Calculated properties

CaAg2Ga3 (P6/mmm)
functional: DFT (r2SCAN)
theoretical band gap: 0.00 eV

Mg$_{2}$Rh (C2/c, monoclinic)
functional: PET-OMAD-S (machine-learned potential)
lowest optical phonon at the zone centre (negative if imaginary): 80.78 cm⁻¹

ordered Si$_{0.3}$Ge$_{0.7}$ (R3m, rhombohedral)
functional: DFT (LDA)
formation energy: 0.01 eV per atom

Gd$_{3}$YO (Pm$\bar{3}$m, cubic), at p = 0.5 GPa
functional: hybrid DFT (HSE06)
magnetic moment: 4.96 μB per atom

YAu$_{4}$In (Cmmm, orthorhombic)
functional: DFT-PBEsol
lowest optical phonon at the zone centre (negative if imaginary): 30.91 cm⁻¹
electron-phonon coupling constant λ: 0.407
electrons' mean free path at 300 K: 8.040 nm

YNiSi (P6$_{3}$/mmc, hexagonal)
functional: MS-B86bl
theoretical band gap: 0.00 eV

MoCo4Al3 (P4/mmm)
functional: vdW-DF-cx
magnetic moment: 0.38 μB per atom

AlB$_{3}$N$_{4}$ (P$\bar{4}$3m, cubic)
functional: CAM-B3LYP
theoretical smallest direct gap: 8.366 eV